First-principles data

Calculations on the yttrium silver carbide Y2AgC (R-3m) with WC yield a DOS within ~0.2 eV of EF of 0.913 states/eV per atom and a Fermi velocity averaged over the Fermi surface of 2.890 10⁵ m/s.
Calculations on the rubidium sodium indium fluoride Rb2NaInF6 (Fm-3m) with HSE06 (remark: without LO-TO splitting) yield a highest-frequency Γ mode without LO–TO splitting of 507 1/cm.
With SevenNet-0 (machine-learned potential), we obtain for NbCo2Cu intermetallic (Fm-3m) an average volume per atom of 12.6 A^3/atom.
With vdW-DF2, we obtain for the indium gallium telluride In2GaTe3 (P-3m1) (ε_biax = +2% in the (0001) plane, all other strains zero) (remark: doubtful) an E(ε) − E(0) of 5.211 meV atom⁻¹.
Calculations on the silver copper bromide AgCu2Br4 (I-4) (fixed AgCu2I4 cell) with GFN1-xTB (tight binding) yield a DOS within ~0.2 eV of EF of 2.282 states/eV per atom.
Calculations on calcium scandium oxide (Cmcm) with r2SCAN yield a min. optical phonon freq. at Γ (imag. as negative) of 88.55 1/cm, a κl,avg (300 K) of 11.08 W m-1 K-1 and a mean phonon thermal conductivity κph at 300 K, excluding phonon-isotope scattering of 11.14 W m-1 K-1.
Calculations on the calcium scandium copper silicide CaScCu2Si2 (P-3m1) with LAK yield a DOS within ~0.2 eV of EF of 0.407 states/eV per atom.
Calculations on Zr2Fe2Ga intermetallic (C2/m) with HISS yield a calculated bandgap energy of 0.00 eV.